* Ag2 Pb1 S4 Zn1 (space group I-4): HSE06 electron effective mass 0.13 m0
* Cd3Mg3S2Se4 (space group P-3m1): HSE06 electron effective mass 0.28 m0
* Li1 Sb1 Te2 (space group R-3m): mBJ electron effective mass 0.19 m0
* CsLiTeCl6 (space group P312): r2SCAN+D4 electron effective mass 1.97 m0
* Ba1 Ni1 O8 Si2 Sr2 (space group P-3m1): PBEsol+U+SOC (remark: doubtful) electron effective mass 4.80 m0
* Mg1 O6 Se1 Sn1 (space group P312): PBEsol+D3(BJ) electron effective mass 0.28 m0
* Ag2 Sr1 Te2 (space group P-3m1): PBEsol electron effective mass 0.09 m0
* Bi2 Ge1 Se4 (space group R3m): rVV10 (remark: doubtful: the gap is so narrow that the bands may be inverted) electron effective mass 4.44 m0
* Se4 Tl2 Zn1 (space group P-42m): TASK electron effective mass 0.12 m0
* Br1 I1 Nb1 S2 (space group P-1): HSE06+D3(BJ) electron effective mass 0.97 m0
* CdZn2S3 (space group P3m1), +2.4% biaxial strain in the (11-20) plane: GLLB-SC electron effective mass 0.18 m0
* Hg1 Te6 Zn5 (space group P3m1): r2SCAN+rVV10 electron effective mass 0.09 m0
* Ca5 S1 Se1 Te3 (space group Cm): PBEsol (remark: doubtful) electron effective mass 0.36 m0
* LiHfRhPb (space group F-43m): r2SCAN (remark: doubtful) electron effective mass 2.20 m0
* Ca1 Ra1 Se2 (space group R-3m): r2SCAN electron effective mass 0.42 m0
* KClF6 (space group R-3): LDA (remark: doubtful) electron effective mass 2.63 m0